Formula, Space group, Theory, E_f [eV atom⁻¹]
orthorhombic Li2Sr2AsP, "Pmc21, #26", WC, -1.03
orthorhombic Zr3Sn, "Pmmn, #59", r²SCAN, -0.39